Simulation summary

When GaB2P3 (Imm2) is calculated with hybrid DFT (HSE06), the electron effective mass is 0.31 electron masses.

We ran DFT (PBEsol) on ordered InSn0.5Si0.5O3 (P31m) and found that its electron effective mass is 0.24 electron masses.